When hydrogen interstitial (H_i) in a-InGaZnO$_{4}$ quenched at a rate of 3 K/ps (-1 charge state, H–Zn bond lengths 1.58 Å and 1.81 Å, shortest H···O distance 2.35 Å) is calculated with DFT (r2SCAN) (remark: a learned potential made the glass; this method's wavenumbers just missed their lab check), the highest harmonic wavenumber of H is 1711 cm-1 and the Bader charge of H is -0.41 e.